Simulation summary

A surface Ti atom (bonded to 5 O, and to O of the adsorbate; 1.6 Å below the adsorbate-free surface's top heavy atom) beside intact adsorbed acetylacetone (enol) on hydroxylated anatase TiO<sub>2</sub>(001) slab with 4.7 terminally bound OH per nm² of surface (coverage = 0.78/nm2) was studied in r2SCAN+rVV10 (remark: the real surface's full reconstruction is left out), where its Ti-O bond length (min) equals 1.81 Å, its longest Ti–O bond length equals 1.99 Å and its bond length between surface Ti and adsorbate O equals 2.22 Å.